DFT results

* clean Cu(110) surface after uptake of 8.4 I atoms/nm², reaction HI(g) → I(surface) + 1/2 H2(g), 0.72 nm² cell: rev-vdW-DF2//r2SCAN+rVV10 (remark: r2SCAN+rVV10 missed its lab check; a rebuilt layer, which a real surface needn't reach) mean differential reaction energy over the range from zero to this coverage -1.44 eV
* Si(110), with one H on each top Si atom, after adsorbing 1.6 H per nm², reaction H(g) → H(surface), 1.25 nm² cell: RPBE//r2SCAN+rVV10 (remark: r2SCAN+rVV10 missed its lab check on metals; a rebuilt layer, which a real surface needn't reach) mean differential reaction energy over the range from zero to this coverage -2.03 eV
* initially bare Al(110), after adsorbing 1.1 Br per nm², reaction 1/2 Br2(g) → Br(surface), 0.90 nm² cell: r2SCAN+rVV10 (remark: this method missed its lab check) mean differential reaction energy over the range from zero to this coverage -2.21 eV